compound, space group, case, functional, remark, result
Li5PS4Cl2, No. 38, "+1.5% uniaxial strain along [010], other dimensions held", LDA, -, energy difference ΔE with respect to the unstrained lattice 0.416 meV/atom; longitudinal stress in uniaxial tension (+) or compression (−) 0.851 GPa
β-Ge3N4, No. 176, -1% biaxial strain in the (0001) plane, BLYP, -, electron band mass 0.24 m_0
InAl2N3, Cmc21, -0.75% uniaxial strain along [001], PET-OMat-S (machine-learned potential), -, volume 12.1 Å³ per atom
ordered SrHf0.5Zr0.5O3, No. 123, -, GGA-PBEsol, -, unit cell dimension a 4.114 Å; lattice parameter c 8.231 Å; calculated density 6.447 g/cc; average distance from each atom to its closest neighbor 2.222 Å
LaSi2NbO8, No. 119, -, LDA, doubtful, hole eff. mass (directional harmonic avg.) 1.250 m_0
LiPdGaF6, No. 163, +2% biaxial strain in the (0001) plane, LDA, -, N(E) within ~0.4 eV of E_F 0.557 states/eV per atom
ordered Ta0.25Nb0.75N, No. 25, -, PET-MAD-S 1.6 (machine-learned potential), -, E_f -1.32 eV/atom
GeSi2O6, No. 5, +1.6% biaxial strain in the (100) plane, GGA-PBE, doubtful, hole eff. mass (directional harmonic avg.) 3.727 m_0
Co3NiSi8, Pm-3m, at 4 GPa, r²SCAN, -, N(E) within ~0.4 eV of E_F 0.271 states/eV per atom
Co3Fe, No. 221, -, GGA-PBE, -, N(E) within ~0.2 eV of E_F 1.014 states/eV per atom; average band velocity magnitude at E_F 3.148 10⁵ m/s; spin polarization near E_F -67.01 %; arithmetic mean of the Voigt and Reuss shear moduli 87.36 GPa; aggregate Young's modulus Y (VRH) 229.4 GPa; c11 267.4 GPa
ordered Hg0.5Mg0.5Se0.5Te0.5, No. 123, -, PET-OMat-S (machine-learned potential), -, arithmetic mean of the Voigt and Reuss shear moduli 23.88 GPa; aggregate Young's modulus Y (VRH) 61.97 GPa; c11 90.90 GPa; c12 41.66 GPa; c13 31.35 GPa; c33 73.58 GPa
zinc-blende ZnS, F-43m, -2.4% biaxial strain in the (001) plane, GGA-PBE, -, energy difference ΔE with respect to the unstrained lattice 7.324 meV/atom; average of the two in-plane principal stresses (tension taken as positive) -2.287 GPa